Within PET-OMat-S (machine-learned potential), the (100) surface of MoPtNi in Imm2 (4.0 Å film) is found to have a surface energy of 2.33 J/m2. Within SevenNet-0 (machine-learned potential), the (101̄1) surface plane of Cu₂La in P6/mmm (10.5 Å film) is found to have a surface energy of 0.69 J/m2. Within PBE, the (110) surface plane of NiSi₂ in Fm3̄m (17.3 Å film) is found to have a surface energy of 1.10 J/m2. Within PBEsol, the (001) surface plane of Al₄Cu in Immm (21.1 Å film) is found to have a surface energy of 1.03 J/m2.